Computed values

crystal & symmetry & case & theory & remark & result \\
\hline
gaseous CoCp(chd)⁻ & - & anion of: (1,3-cyclohexadiene)(cyclopentadienyl)cobalt & ωB97M-V//ωB97X-D3(BJ) & spin-contaminated & ground-state spin multiplicity 2 \\
α-cristobalite SiO2(101) with a single-silanol density of 4.9 nm⁻² & - & band of the symmetric C-H stretch of CH3 bonded to O (2 modes per cell) at the reacting site after the step O-Hf(OMe)3* + H2S → O-Hf(OMe)2(SH)* + MeOH (earlier: Hf(OMe)4 monomer binds at O-H and loses OMe as MeOH), supercell cross-section 1.6 nm² & r2SCAN+rVV10 & not checked against measurements; the product may have lower forms & infrared intensity (per cell, field normal to the surface) 32 km/mol \\
alpha-Al2O3 & No. 167 & Nb substitutional on Al, N↑ − N↓ equivalent to 0 μB at q = +2 and 1 μB at q = +1 & DFT-r2SCAN & such barriers missed their lab check, and real ones can be far lower & Marcus capture barrier (electron capture at charge +2) 1.98 eV; classical capture barrier from the configuration-coordinate curves (hole capture at charge +1) 0.77 eV; Marcus capture barrier (hole capture at charge +1) 0.65 eV \\
Ru(acac)2(CO)2 adsorbed on Ru(10-15) precovered with 5.9 CO per nm² & - & 1.69 nm² cell, acac: acetylacetonate & rev-vdW-DF2 & - & net Bader charge on the adsorbate -0.35 e; work function change on adsorption -1.73 eV; highest harmonic wavenumber of the adsorbate 3110 cm-1 \\
elementary step SiH3N(CH3)2* → SiH2N(CH3)2* + H* on the Co/Si-terminated CoSi(100) surface precovered by 2.6 acac nm⁻² & - & 1.56 nm² cell, acac: acetylacetonate & optB88-vdW//rev-vdW-DF2 & the same calculation in rev-vdW-DF2 missed its lab check on clean surfaces' barriers; any barrier to entering the layer is left out & energy of the transition state relative to the gas-phase reactant -0.32 eV \\
amorphous indium gallium zinc oxide with an atomic ratio of In:Ga:Zn = 1:1:2 & - & Ga atom (bonded to 4 O; 3.99 Å from the defect) at an O vacancy holding one H (charge +1; as H on metal; the missing O was bonded to 1 Ga and 3 Zn; nearest metals Zn at 1.8 Å, Zn at 1.8 Å, Zn at 2.2 Å, Ga at 2.7 Å and Zn at 3.3 Å) & DFT-r2SCAN & not checked against measurements; a learned potential made the glass; without the cell's charged background, about 0.2 eV higher per unit of positive charge; with the core hole its sign may differ & initial-state Ga 1s binding-energy shift (relative to its element's mean in the defect-free film) -0.06 eV; initial-state Ga 1s binding-energy shift (relative to the same atom without the defect) 0.12 eV \\
A-La2O3 & - & Hf substitutional on La paired with a missing La atom, charge -3, spin 1/2, about C1 symmetry, nucleus: La with 7 O at 2.33 to 2.75 Å, 6.8 Å from the atom with the most spin & DD-PBE0 on HSE06 geometries & not fully relaxed; probably depends on the cell's size & net spin on the atom (in its Voronoi cell) 0.004 electrons \\
gaseous Ni(CH3C(O)O)Cl & - & - & PW6B95-D3(BJ)//ωB97X-D3(BJ) & the singlet is spin-contaminated, so the true gap may be twice this & energy of the singlet relative to the triplet 34.7 kJ/mol \\